Crystal & Space group & Theory & Formation enthalpy [eV per atom] \\
\hline
orthorhombic Sc$_3$Mg$_5$ & #65 & r2SCAN meta-GGA & -0.05 \\
Co3In2 & P-3m1 & r2SCAN meta-GGA & 0.15 \\